First-principles data

1. Ta₂W₃C₅ (No. 38), neutral W monovacancy (V_W) (site 2 of 2), 30-atom supercell: r2SCAN+D3(BJ) electronic density of states near the Fermi level (within about 0.4 eV) 0.411 states/eV per atom
2. Ta₂NbWS₈ (No. 25), neutral W-on-Ta antisite (W_Ta) (site 2 of 2), 24-atom supercell: r2SCAN+rVV10 electronic density of states near the Fermi level (within about 0.4 eV) 0.473 states/eV per atom
3. TaSn₄S₆Se₄ (No. 156), substitutional As impurity at the S site (As_S) (site 6 of 6), site fraction 1/18: rVV10 electronic density of states near the Fermi level (within about 0.4 eV) 0.336 states/eV per atom
4. Ti₅Ge₂Sb (No. 140), neutral interstitial Ti (Tiᵢ), 32-atom supercell: HISS electronic density of states near the Fermi level (within about 0.4 eV) 0.582 states/eV per atom
5. ordered W₀.₇₅Mo₀.₂₅Ru₃ (No. 25), neutral W-on-Ru antisite (W_Ru) (site 2 of 8), 32-atom supercell: r2SCAN meta-GGA electronic density of states near the Fermi level (within about 0.4 eV) 0.908 states/eV per atom
6. CaMgZnGe₂ (No. 22): DFT (PBEsol) electronic density of states near the Fermi level (within about 0.4 eV) 0.339 states/eV per atom
7. NiAg₂Cu₅ (No. 160): DFT (PBEsol) electronic density of states near the Fermi level (within about 0.4 eV) 0.487 states/eV per atom, spin polarization around the Fermi energy -12.78 %, maximum spin magnetic moment on a single atom 0.236 μ_B
8. HfZr4NbN6 (P3m1), Se substituting for N (site 6 of 6), 1 in 18: HSE03 electronic density of states near the Fermi level (within about 0.4 eV) 0.290 states/eV per atom
9. CuTe₂Se₂ (No. 2), neutral H interstitial (Hᵢ), 30-atom supercell: SOGGA electronic density of states near the Fermi level (within about 0.4 eV) 0.359 states/eV per atom
10. Au₃In (No. 221), neutral C interstitial (Cᵢ), 32-atom supercell: r2SCAN meta-GGA electronic density of states near the Fermi level (within about 0.4 eV) 0.323 states/eV per atom
11. Y₈Si₃Te₃Se (No. 166), neutral H interstitial (Hᵢ), 30-atom supercell: SG4 electronic density of states near the Fermi level (within about 0.4 eV) 0.398 states/eV per atom
12. Ir₂Co₂PtAl₅ (No. 12), neutral Al monovacancy (V_Al) (next to 6 Al, 3 Co, 3 Ir and 2 Pt), 30-atom supercell: r2SCAN+SOC electronic density of states near the Fermi level (within about 0.4 eV) 0.356 states/eV per atom
13. Mo3RuFe8 (P3m1), neutral Mo-on-Fe antisite (site 2 of 4), 36-atom cell: DFT (PBEsol) electronic density of states near the Fermi level (within about 0.4 eV) 1.140 states/eV per atom, spin polarization around the Fermi energy 5.71 %, net magnetic moment of the simulation cell (spin only) 18.09 μ_B, maximum spin magnetic moment on a single atom 1.078 μ_B
14. Ta₂NbIn₂S₆ (No. 5): HSE06 hybrid DFT electronic density of states near the Fermi level (within about 0.4 eV) 0.208 states/eV per atom
15. Sc₃ZnAl₃Ge₂ (No. 157), substitutional Sn impurity at the Ge site (Sn_Ge), site fraction 1/6: r2SCAN meta-GGA electronic density of states near the Fermi level (within about 0.4 eV) 0.435 states/eV per atom
16. RuNiSi (P3m1), Pt substituting for Ru (next to 5 Ni, 3 Ru and 6 Si), 25% Pt: r2SCAN+rVV10 electronic density of states near the Fermi level (within about 0.4 eV) 0.525 states/eV per atom
17. Y₂Ir₄RhB₄ (No. 69), neutral Ir monovacancy (V_Ir) (site 2 of 2), 33-atom supercell: DFT-LDA electronic density of states near the Fermi level (within about 0.4 eV) 0.271 states/eV per atom
18. AgCu₂I₄ (No. 82): HSE06 hybrid DFT electronic density of states near the Fermi level (within about 0.4 eV) 0.615 states/eV per atom
19. RhSn2 (I4/mcm): mBEEF electronic density of states near the Fermi level (within about 0.4 eV) 0.382 states/eV per atom
20. La2Pd2Cu (C2/m), Mn substituting for Cu, 1 in 6: r2SCAN meta-GGA electronic density of states near the Fermi level (within about 0.4 eV) 0.729 states/eV per atom, spin polarization around the Fermi energy -1.66 %, net magnetic moment of the simulation cell (spin only) 4.009 μ_B, maximum spin magnetic moment on a single atom 4.246 μ_B
21. ZrFeCoIn (No. 216), substitutional Ta impurity at the Zr site (Ta_Zr), dopant: Ta, 12.5%: DFT-LDA (remark: doubtful: the average over energy may be far from the value at the Fermi level itself, and can even change the other way) electronic density of states near the Fermi level (within about 0.4 eV) 0.741 states/eV per atom
22. BaAuZn₂Ge (No. 107), substitutional In impurity at the Au site (In_Au), site fraction 1/5: BEEF-vdW electronic density of states near the Fermi level (within about 0.4 eV) 0.382 states/eV per atom
23. Ta₂Co (No. 140), substitutional Ge impurity at the Ta site (Ge_Ta), site fraction 1/16: SOGGA electronic density of states near the Fermi level (within about 0.4 eV) 0.931 states/eV per atom
24. Zr2S (Cmcm): HSE06 hybrid DFT (remark: doubtful: the average over energy may be far from the value at the Fermi level itself, and can even change the other way) electronic density of states near the Fermi level (within about 0.4 eV) 0.348 states/eV per atom